crystal  system  functional  remark  result
amorphous SiO₂ with a methylated surface, used as a model of SiOCH, having 2.8 Si-CH₃ and 1.4 OH per square nanometer  reaction O-H* + Ru(dmpd)2 → O-Ru(dmpd)* + Hdmpd (Ru(dmpd)2 = bis(2,4-dimethylpentadienyl)ruthenium) at a full inhibitor layer of bis(dimethylamino)dimethylsilane (bound by SiMe2(NMe2)2 + H* → SiC4H12N* + C2H7N; 0.7 per nm²), A = 1.45 nm² per cell  ωB97M-V//r2SCAN+rVV10  not checked against measurements; a higher saddle may lie on the way; from a constrained structure, not a true saddle; one patch of a glass that a learned potential made; the slab may have a lower form; the true top may be higher  transition-state energy referenced to the reactants at infinite separation 2.04 eV; activation barrier relative to the adsorbed state 2.88 eV; ΔETS, inhibited minus uninhibited surface, each at its best site 1.63 eV
amorphous Si3N4 with 4.3 NH2 and 4.3 NH per nm²  reaction Ru(dmbd)(CO)3 → Ru(dmbd)(CO)2* + CO (Ru(dmbd)(CO)3 = tricarbonyl(2,3-dimethylbutadiene)ruthenium) at a full inhibitor layer of acetic acid (bound by AcOH + NH2* → C2H3O2* + NH3; 4.3 per nm²), less one molecule per cell,, 1.16 nm² cell  ωB97M-V//r2SCAN+rVV10  not checked against measurements; an unconfirmed saddle; its edge-sharing tetrahedra may be unusually reactive; one patch of a glass that a learned potential made; the slab has a lower form  transition-state energy referenced to the reactants at infinite separation 1.07 eV; activation barrier relative to the adsorbed state 1.89 eV; ΔETS, inhibited minus uninhibited surface, each at its best site -0.17 eV
clean ruthenium (0001) surface  reaction Ru(tmm)(CO)3 → Ru(tmm)(CO)2* + CO* (Ru(tmm)(CO)3 = tricarbonyl(trimethylenemethane)ruthenium) at a full inhibitor layer of butanal (bound by butanal → C4H7O* + ½ H2; 3.8 per nm²), less one molecule per cell,, A = 1.57 nm² per cell  optB88-vdW//r2SCAN+rVV10  not checked against measurements; the inhibitors move aside, over an unknown barrier; the top may be a constrained point on the way into the layer  transition-state energy referenced to the reactants at infinite separation -0.03 eV; ΔETS, inhibited minus uninhibited surface, each at its best site 3.12 eV
clean tungsten (110) surface  reaction Hf(NMe2)4 → C8H23HfN4* + H* (by C-H scission; Hf(NMe2)4 = tetrakis(dimethylamido)hafnium) at a full inhibitor layer of (dimethylamino)trimethylsilane (bound by SiMe3(NMe2) → SiC5H14N* + ½ H2; 2.0 per nm²), A = 1.48 nm² per cell  optB88-vdW//r2SCAN+rVV10  not checked against measurements; an unconfirmed saddle; the inhibitors move aside, over an unknown barrier  transition-state energy referenced to the reactants at infinite separation 0.12 eV; activation barrier relative to the adsorbed state 1.02 eV; ΔETS, inhibited minus uninhibited surface, each at its best site 3.05 eV